r2SCAN run on orthorhombic LaIrSi2 (lanthanum iridium silicide) in Cmcm finished: density of states at the Fermi level with spin-orbit coupling = 0.47 per eV per atom, atomization energy per atom with SOC = 5.89 eV atom⁻¹
r2SCAN run on hexagonal HfCuGe (hafnium copper germanide) in P6_3/mmc finished: density of states at the Fermi level with spin-orbit coupling = 0.32 per eV per atom
r2SCAN run on orthorhombic Mg-In-Sn compound Mg2In3Sn in Fmmm finished: density of states at the Fermi level with spin-orbit coupling = 0.35 per eV per atom
r2SCAN run on trigonal Hf-Ta-V compound HfTa3V8 in P3m1 finished: density of states at the Fermi level with spin-orbit coupling = 1.15 per eV per atom, atomization energy per atom with SOC = 5.56 eV atom⁻¹
r2SCAN+rVV10 run on monoclinic Hg2GaBr (mercury gallium bromide) in P2_1/m finished: density of states at the Fermi level with spin-orbit coupling = 0.13 per eV per atom
r2SCAN run on orthorhombic Pt-Au-Zn compound Pt2AuZn6 in Immm finished: density of states at the Fermi level with spin-orbit coupling = 0.28 per eV per atom
r2SCAN run on orthorhombic W-Ni-Pd compound WNiPd in Cmcm finished: density of states at the Fermi level with spin-orbit coupling = 0.61 per eV per atom
r2SCAN run on La2Ir4Sb3As in P-4m2 finished: density of states at the Fermi level with spin-orbit coupling = 0.56 per eV per atom